Simulation summary

When an In atom (with a share of the trapped electrons; neighbours O at 2.15, 2.16, 2.35 and 2.35 Å; nearest metal Zn at 2.96 Å; 1.63 Å from the defect) at an O vacancy with one H 3.8 Å away (charge -1; as H on metal; the missing O was bonded to 1 Ga and 2 Zn; the metals nearest to the vacant site are In at 1.6 Å, In at 1.8 Å, Zn at 1.9 Å, Zn at 3.5 Å and In at 3.6 Å) in amorphous phase of In-Ga-Zn-O with 5:1:3 cation stoichiometry is calculated with HSE06 ΔSCF on r²SCAN geometries (remark: not checked against measurements; a learned potential made the glass; it may ionize in a larger cell; metals trap two of the electrons, and in HSE06 such forms are almost never as stable as charge +1; without the cell's charged background, about 0.2 eV higher per unit of positive charge), the indium 3d core-level binding energy minus its mean value in the film without defects is -0.46 eV.

We ran ωB97M-V//r²SCAN+rVV10 with a CCSD(T) cluster correction on the etch step (*O)SiF3 + HF(g) + NH3(g) → *OH + NH3(g) + SiF4(g) (HF breaking the last Si-O back bond, with NH3 as the proton's relay; once the site has reacted with 1 HF) on amorphous SiO2 with 4.1 OH per nm² (at a site where one Si atom starts bonded to F at 1.56, F at 1.57, F at 1.57, O at 1.59 Å, 1.45 nm² cell) (remark: not checked against measurements; one patch of a glass that a learned potential made; one site of one small amorphous model; the product is barely a minimum; the surface is metastable, as it has a lower form) and found that its energy of reaction from the isolated reactants to the adsorbed products, without desorption is -0.94 eV.

We ran r²SCAN ΔSCF on r²SCAN+rVV10 geometries on an N atom (in F2HN, which has no bond to the surface; bonded to H and 2 F; donating an H bond to F) of reacted NF3 (split into F2HN (with H from the slab, with no bond to the surface) and F (on Si)) on H/Si(110) (1 ML, one H on each top Si) (at a coverage of 0.80/nm²) (remark: not checked against measurements; other products may be lower) and found that its N 1s binding-energy shift excluding final-state relaxation, relative to N coordinated to 3 F in gaseous NF3 is -3.47 eV.

We ran harmonic transition-state theory on optB88-vdW//rev-vdW-DF2 on the formation of Cl* and H* from HCl* on Si-terminated tetragonal WSi2(112) precovered with 7.2 × 10¹⁴ N atoms/cm² (surface cell area 1.24 nm²) (remark: the same calculation in rev-vdW-DF2 missed its lab check on clean surfaces' barriers; the surface itself rearranges; an adsorbed state may be short-lived; the saddle has no imaginary mode on a rigid slab) and found that its log10(kf/s⁻¹) at 200 °C is 11.2, its log10(kf/s⁻¹) at 300 °C is 11.2 and its log10(kf/s⁻¹) at 400 °C is 11.3.

We ran ωB97X-D3(BJ) on the Rh(NH2)2F4 + NH3 → Rh(NH2)3F3 + HF protolysis transition state in the gas phase (on the S = 1/2 spin surface) (remark: spin-contaminated) and found that its incipient H–F bond distance is 1.17 Å and its Mayer bond index for the forming H-F bond is 0.46.

We ran HSE06 hybrid DFT on a defect pair of cadmium substituting for gallium and magnesium substituting for gallium (Cd_Ga–Mg_Ga) in gallium(III) nitride (GaN) (most favourable atomic arrangement for each defect charge) (remark: the pair may not be bound; not checked against measurements) and found that its (-1/-2) charge transition level above the VBM at -1.5% hydrostatic volume change is 1.163 eV, its (-1/-2) charge transition level above the VBM at +1.5% hydrostatic volume change is 1.146 eV, its Fermi level above EV at which the stable charge state changes between -1 and -2, with -2% biaxial strain in the (001) plane is 1.026 eV, its Fermi level above EV at which the stable charge state changes between -1 and -2, with +2% biaxial strain in the (001) plane is 1.136 eV, its thermodynamic transition level (-1/-2) relative to the valence band maximum, uniaxial stress along [100] giving -1% strain, energetically preferred orientation is 1.093 eV and its thermodynamic transition level (-1/-2) relative to the valence band maximum, uniaxial stress along [100] giving +1% strain, energetically preferred orientation is 1.139 eV.

We ran HSE06 hybrid DFT on a defect pair of substitutional antimony and a fluorine interstitial (Sb_Ge–F_i) in germanium (Ge) (most favourable atomic arrangement for each defect charge) and found that its elastic dipole P at charge 0, with Pij = P δij (positive for expansion of the host) is 7.4 eV.

We ran r²SCAN on r²SCAN+rVV10 geometries on a Br atom (in Br3Si; bonded to Si) of reacted SiBr4 (split into Br3Si (on Hf and O) and Br (on Hf)) on hydroxylated monoclinic HfO2(-111), with 2.3 terminal OH and 2.3 bridging OH per nm² (coverage 0.76 per nm²) (remark: other products may be lower) and found that its ground-state Bader charge of Br is -0.66 e, its Q_Bader of Br (final state, incl. core-hole charge) is 0.07 e and its extra electrons in the adsorbate's Bader volumes with the core hole relative to the ground state (overestimate of charge transfer) is 0.17.